Simulation summary

crystal  space group  case  method  remark  result
Ga interstitial embedded within the layer of free-standing monolayer GaSe  -  -  DFT-HSE06  the same atoms are lower as another defect; not checked against measurements  binding energy of the free neutral atom to the sheet (positive if bound) -0.17 eV
the reaction MoH2Cp2* → MoHCp2* + H* on Mo(110) precovered with 4.6 NH per nm²  -  1.75 nm² cell  rev-vdW-DF2  this method missed its lab check on clean surfaces' barriers; the clean surface's value is doubtful  energy of the transition state less that on the clean surface, both relative to the gas 0.55 eV
SiC (polytype 4H, P63mc) with 7.6×10²⁰ cm⁻³ of B impurities at 1.56% occupancy of the Si sublattice  -  ordered array of neutral impurities on hexagonal (h) sites, 4 nearest-neighbor C, pure host's r2SCAN lattice, local symmetry 3m, spin-orbit coupling neglected  HSE06 on r2SCAN geometries  not checked against measurements; another form is close in energy, and other methods may prefer it  Fermi level below the valence band edge 0.141 eV; Fermi level below the conduction band edge 3.198 eV
In-Ga-Zn oxide (amorphous, 2:2:1 metal atomic ratio)  -  Zn atom (bonded to 5 O; 2.30 Å from the defect) at interstitial H (charge -1; as a hydroxyl; nearest metals Zn at 2.3 Å, Zn at 2.4 Å, Ga at 2.7 Å, Zn at 2.7 Å and Ga at 2.7 Å)  DFT-r2SCAN  such values missed their lab check; a learned potential made the glass; the structure isn't a minimum in HSE06; metals trap two of the electrons, and in HSE06 such forms are almost never as stable as charge +1  quadrupole coupling C_Q of ⁶⁷Zn -33.3 MHz; field-gradient asymmetry η 0.84
gaseous InCl3(OMe2)  -  name: trichloro(dimethyl ether)indium  ωB97X-D3(BJ)  -  zero-point energy 2.342 eV
the gas-phase dissociative ionization e⁻ + BEt2Cl → BEtCl⁺ + C2H5 + 2 e⁻  -  -  B2GP-PLYP-D3(BJ)//ωB97X-D3(BJ)  not checked against measurements  thermochemical threshold energy at 0 K 10.77 eV
otherwise hydrogen-covered silicon (001)-(2×1) surface with SB steps in the nonrebonded configuration  -  reaction SiH4(g) → SiH3* + H* (dissociative adsorption) at two neighbouring atoms of a step's edge (bare Si and bare Si), surface supercell of 4.73 nm²  rev-vdW-DF2//r2SCAN+rVV10  not checked against measurements  adsorption energy before reaction (negative if bound) -0.22 eV; reaction energy (from the separated reactants to the product) -2.28 eV
InGaZnO4  P2/m  interstitial F, with its cations ordered, net spin 2 μB at charge +1 and 1 μB at charge 0, in a metastable form at charge 0  DFT-HSE06  the same atoms are lower as another defect; from an extrapolated curve; such values missed their lab check  relaxation energy (charge +1, from the geometry of charge 0) 1.21 eV; Huang Rhys factor (charge +1, from the geometry of charge 0) 45
isolated Al atom on substrate-free 1T-TiS<sub>2</sub> single layer with a cross-layer S vacancy pair on nearest-neighbour top and bottom sites  -  -  r2SCAN+rVV10  this method missed its lab check; the empty opening is metastable  binding energy (at its deepest site, against the free atom, positive if bound) 3.13 eV; energy relative to the free atom (at the transition state for passing through) -1.78 eV; energy relative to bulk Al (at its deepest site) 0.60 eV; energy relative to bulk Al (at the transition state for passing through) 1.95 eV; energy relative to an adatom on the pristine sheet (at its deepest site) 0.39 eV; energy relative to an adatom on the pristine sheet (at the transition state for passing through) 1.74 eV
[Mo(H<sub>2</sub>PO<sub>4</sub>)(H<sub>2</sub>O)<sub>5</sub>]2+ (solvent: water)  -  octahedral, quartet, ligand bound by 1 phosphoryl O, protonated at phosphoryl O ×2; ligand, in any protonation state: phosphate  B3LYP-D4/C-PCM with no outer waters  -  highest harmonic wavenumber 3790 cm-1
CuAu-I ordered InGaAs<sub>2</sub>  -  carbon substitutional on arsenic, alternating In and Ga (001) planes (real alloy largely random), charge state -1  DFT-r2SCAN  such values missed their lab check; one k-point can split like atoms by about 0.3 eV  initial-state As 3d binding-energy shift from the perfect crystal (mean over 4 atoms 3.9 Å from the defect's centre) -0.26 eV; initial-state As 3d binding-energy shift from the perfect crystal (mean over 2 atoms 4.0 Å from the defect's centre) -0.27 eV; initial-state As 3d binding-energy shift from the perfect crystal (mean over 2 atoms 4.1 Å from the defect's centre) -0.24 eV; initial-state As 3d binding-energy shift from the perfect crystal (mean over 3 atoms 4.3 Å from the defect's centre) -0.25 eV
SiCl2CH3 adsorbed on Si-terminated NbSi2(10-12)  -  -  rev-vdW-DF2  this method missed its lab check  formation energy (against CH4(g), SiH4(g), HCl(g) and H2(g)) -2.28 eV
EtI adsorbed on amorphous Si3N4 with 4.3 NH2 and 4.3 NH per nm²  -  associative (non-dissociative) adsorption at 0.86 nm⁻²  r2SCAN+rVV10  one small patch, and a learned potential made the glass; the surface is metastable, as it has a lower form  net Bader charge on the adsorbate 0.00 e; vacuum level shift on adsorption 0.27 eV
gas-phase dissociative ionization e⁻ + CoCl2(SMe2) → CoCl(SMe2)⁺ + Cl + 2 e⁻  -  -  PBE0-D3(BJ)//ωB97X-D3(BJ)  not checked against measurements  thermochemical threshold energy at 0 K 10.83 eV
the gas-phase dissociative electron attachment e⁻ + CF2BrI → CFBrI⁻ + F  -  -  PBE0-D3(BJ)//ωB97X-D3(BJ)  not checked against measurements  thermochemical threshold energy at 0 K 2.36 eV
gas-phase reaction SnCl4(AsH3) → SnCl4 + AsH3  -  -  r2SCAN-D4//PBE0-D3(BJ)  not checked against measurements; a ligand is only loosely held  bond dissociation enthalpy at 298 K 5.0 kJ/mol
gaseous Zr(OtBu)2  -  name: bis(tert-butoxo)zirconium  ωB97X-D3(BJ)  -  zero-point energy 6.865 eV
neutral Mg atom interacting with a neutral Xe atom in vacuum  -  spin-polarized (unrestricted), lowest state found  scalar-relativistic r2SCAN  -  net number of unpaired spins (0.6 Å apart) 0.00; net number of unpaired spins (0.7 Å apart) 0.00; net number of unpaired spins (0.8 Å apart) 0.00; net number of unpaired spins (0.9 Å apart) 0.00; net number of unpaired spins (1 Å apart) 0.00; net number of unpaired spins (1.1 Å apart) 0.00
gas-phase electron–BClBr collision process yielding the BBr⁺ fragment ion, a neutral Cl atom and 2 free electrons  -  -  CCSD(T)//ωB97X-D3(BJ)  not checked against measurements  thermochemical threshold energy at 0 K 13.11 eV
AlN(10-10) with all Al on-top sites singly occupied by NH<sub>2</sub> and all N on-top sites by H  -  band of the wag of NH2 bonded to Al (one mode per cell) at the reacting site after the step N-H* + HfCl4 → N-HfCl3* + HCl, simulation cell of 0.9 nm²  HSE06-D3(BJ)  not checked against measurements; the product may have lower forms; less sure, as it couples to atoms that were held  infrared intensity (per cell, field normal to the surface) 1.7 km/mol
hydroxylated α-cristobalite SiO<sub>2</sub>(101) with 4.9 single silanols per nm²  -  etch step (*NH)3SiF + H2O(g) → (*NH)2SiF(OH) + *NH2 (H2O breaking the Si-N back bond; NH in place of three of the site's O neighbours), cell area 1.63 nm²  r2SCAN+rVV10  -  length of the new Si-O bond in the product 1.65 Å; length of the new N-H bond in the product 1.01 Å
Zr⁻ + H channel of DEA to gaseous ZrH  -  -  ωB97M-V//ωB97X-D3(BJ)  not checked against measurements; a ground state's spin is unsure; an atom's spin-orbit lowering may be too small  thermochemical threshold energy at 0 K 2.21 eV
aqueous-phase [Pd(NH<sub>3</sub>)(OH)(H<sub>2</sub>O)<sub>2</sub>]+  -  square-planar geometry, singlet state  ωB97M-V/SMD//B3LYP-D4 with no outer waters  -  HOMO energy -9.723 eV; LUMO energy (may be a diffuse state) 0.157 eV; continuum solvation energy -340.9 kJ/mol; dipole moment (about the center of mass) 9.43 D
iPrOH adsorbed on bare Ti(0001)  -  associative (non-dissociative) adsorption at 0.84 nm⁻²  rev-vdW-DF2  the same calculation in r2SCAN+rVV10 missed its lab check; the program warned about an electronic state; at best metastable, as a reacted form is lower in r2SCAN+rVV10  adsorption energy (negative if bound) -1.23 eV
loss of SiH<sub>3</sub> from cyclo[C(CH<sub>3</sub>)(SiH<sub>3</sub>)CHCHCHCH](a) to give MeCp(a) + SiH<sub>3</sub>(a) on PtSi (Si-terminated (011) surface, cell edges b < a < c)  -  -  rev-vdW-DF2  -  C-Si distance in the transition state (breaking bond) 2.47 Å; magnitude of the transition state's imaginary frequency (rigid slab) 324 cm-1; net Bader charge on the adsorbate in the transition state -0.75 e; zero-point correction to the forward barrier -0.09 eV
clean (0001) facet of Ru  -  reaction Ru(tmm)(CO)3 → Ru(tmm)(CO)3* (between the inhibitors; Ru(tmm)(CO)3 = tricarbonyl(trimethylenemethane)ruthenium) at a full inhibitor layer of isopropanol (bound by iPrOH → C3H7O* + ½ H2; 3.8 per nm²), 1.57 nm² periodic slab, gas held at 10 Pa  transition-state theory on rev-vdW-DF2//r2SCAN+rVV10  not checked against measurements; from a constrained structure, not a true saddle; the top may be a constrained point on the way into the layer; with estimated vibrations  log10 of the rate constant of the reaction from the adsorbed state in s⁻¹ (250 °C) -0.2
gaseous HCS  -  name: thioformyl radical  binary-encounter-Bethe (BEB) theory on Hartree-Fock orbitals with an ωB97M-V threshold  not checked against measurements  electron energy at the peak of the ionization cross section 66 eV
Sc3TlC  Pm-3m  r2SCAN structure  DFT-HSE06  its Fermi surface is small, so slight doping could change this greatly  product ρλ of resistivity and mean free path (constant mean free path) 366 ×10⁻¹⁶ Ω m²
gaseous IrF2(NH2)  -  name: amidodifluoroiridium  ωB97M-V//ωB97X-D3(BJ)  -  electronic energy of the triplet relative to the singlet 0.16 eV
wurtzite-type GaN with zinc substituted on 8.33% and hafnium on 8.33% of the cation sites  -  zero external stress, single Ga<sub>40</sub>Zn<sub>4</sub>Hf<sub>4</sub>N<sub>48</sub> SQS cell, concerted ferroelectric switching via layered hexagonal geometry  HSE06 on r2SCAN+rVV10 geometries  not checked against measurements  switching barrier 363.9 meV per formula unit
SrTiO<sub>3</sub> (strontium titanate)  Pm-3m  cubic perovskite structure, relaxed shear deformation along [100] on (001)  DFT-r2SCAN  in r2SCAN the structure is unstable, or nearly so, even before it's strained  shortest Sr-O distance (among the unstrained crystal's neighbours, at the highest stress) 2.48 Å; longest Sr-O distance (among the unstrained crystal's neighbours, at the highest stress) 3.28 Å; shortest Ti-O distance (among the unstrained crystal's neighbours, at the highest stress) 1.88 Å; longest Ti-O distance (among the unstrained crystal's neighbours, at the highest stress) 2.22 Å
Re_Mo with an adjacent S vacancy in freestanding single-layer 2H-MoS<sub>2</sub>  -  -  r2SCAN+rVV10  not checked against measurements  formation energy when neutral (from hcp Re, bcc Mo and α-S) 4.04 eV